- Be2(NH3)B4N4F4 (space group P3): HSE06 with spin-orbit coupling where it matters, at 300 K valence-band DOS effective mass m$_d$* from HSE06 3.26 m_e
- ZrNH (space group No. 11): HSE06 with spin-orbit coupling where it matters, at 300 K valence-band DOS effective mass m$_d$* from HSE06 0.59 m_e
- ordered W$_{0.5}$Mo$_{0.5}$S$_2$ (space group No. 187): HSE06 with spin-orbit coupling where it matters, at 300 K valence-band DOS effective mass m$_d$* from HSE06 0.67 m_e
- zirconium nitride fluoride (space group No. 59): HSE06 with spin-orbit coupling where it matters, at 300 K valence-band DOS effective mass m$_d$* from HSE06 1.72 m_e
- Tl3VO4 (space group I-43m): HSE06 with spin-orbit coupling where it matters, at 300 K valence-band DOS effective mass m$_d$* from HSE06 9.20 m_e
- Zn$_2$SnON$_2$ (space group No. 119): HSE06 with spin-orbit coupling where it matters, at 300 K valence-band DOS effective mass m$_d$* from HSE06 2.58 m_e
- Si$_{10}$C$_9$ (space group No. 21), carriers: holes: HSE06 with spin-orbit coupling where it matters, at 300 K valence-band DOS effective mass m$_d$* from HSE06 1.45 m_e
- CaPbSe$_2$ (space group No. 166): DFT-HSE06 valence-band DOS effective mass m$_d$* from HSE06 0.27 m_e, electron density-of-states effective mass (HSE06) 0.25 m_e, valence-band N$_v$*K* at the HSE06 level 0.9, HSE06 hole effective mass along the lightest direction 0.28 m_e, maximum effective mass of holes over all directions with the HSE06 hybrid functional 0.29 m_e, smallest HSE06 direct gap between the top two valence bands near the band edge 0.97 eV
- Mg$_2$SnAs$_2$ (space group No. 164), carriers: holes: HSE06 with spin-orbit coupling where it matters, at 300 K valence-band DOS effective mass m$_d$* from HSE06 0.17 m_e
- LiTlS (space group No. 166): HSE06 with spin-orbit coupling where it matters, at 300 K valence-band DOS effective mass m$_d$* from HSE06 0.66 m_e
- ordered Ge$_{0.5}$Si$_{0.5}$As (space group No. 160): HSE06 with spin-orbit coupling where it matters, at 300 K valence-band DOS effective mass m$_d$* from HSE06 0.38 m_e
- SiOS (space group No. 20): HSE06 with spin-orbit coupling where it matters, at 300 K valence-band DOS effective mass m$_d$* from HSE06 3.22 m_e
- WAs$_2$Te$_2$ (space group No. 160): HSE06 with spin-orbit coupling where it matters, at 300 K valence-band DOS effective mass m$_d$* from HSE06 0.93 m_e
- CsK$_2$P (space group No. 186): HSE06 with spin-orbit coupling where it matters, at 300 K valence-band DOS effective mass m$_d$* from HSE06 4.37 m_e
- CaCr$_3$O$_4$ (space group No. 223), carriers: holes: HSE06 with spin-orbit coupling where it matters, at 300 K (remark: without spin-orbit coupling) valence-band DOS effective mass m$_d$* from HSE06 9.09 m_e
- CaCd$_2$P$_2$ (space group No. 164): DFT-HSE06 valence-band DOS effective mass m$_d$* from HSE06 0.69 m_e, electron density-of-states effective mass (HSE06) 0.14 m_e, valence-band N$_v$*K* at the HSE06 level 1.3, HSE06 hole effective mass along the lightest direction 0.52 m_e, maximum effective mass of holes over all directions with the HSE06 hybrid functional 0.60 m_e, smallest HSE06 direct gap between the top two valence bands near the band edge 0.02 eV
- InGeS3 (space group P-31m): HSE06 with spin-orbit coupling where it matters, at 300 K valence-band DOS effective mass m$_d$* from HSE06 4.01 m_e
- Cd(ClO$_4$)$_2$ (space group No. 164): HSE06 with spin-orbit coupling where it matters, at 300 K valence-band DOS effective mass m$_d$* from HSE06 25.15 m_e
- FeGa$_3$As$_4$ (space group No. 115), carriers: holes: HSE06 with spin-orbit coupling where it matters, at 300 K (remark: without spin-orbit coupling) valence-band DOS effective mass m$_d$* from HSE06 4.10 m_e
- Ag3HgPO4 (space group P1), carriers: holes: HSE06 with spin-orbit coupling where it matters, at 300 K valence-band DOS effective mass m$_d$* from HSE06 3.44 m_e
- CaSn2(OH)6 (space group R-3): HSE06 with spin-orbit coupling where it matters, at 300 K valence-band DOS effective mass m$_d$* from HSE06 1.84 m_e
- Tl3FeS4 (space group C2), carriers: holes: HSE06 with spin-orbit coupling where it matters, at 300 K (remark: without spin-orbit coupling) valence-band DOS effective mass m$_d$* from HSE06 1.91 m_e
- BeBON (space group No. 187): HSE06 with spin-orbit coupling where it matters, at 300 K valence-band DOS effective mass m$_d$* from HSE06 1.97 m_e
- BeCN$_2$ (space group No. 38): HSE06 with spin-orbit coupling where it matters, at 300 K valence-band DOS effective mass m$_d$* from HSE06 3.66 m_e